Formula  Symmetry  Theory  G [GPa]  Modulus of elasticity in tension [GPa]
tetragonal Os3CuAl6  P4/mmm  r2SCAN meta-GGA  125  309
tetragonal CaCuF4  I4/mcm  r2SCAN+U  38  100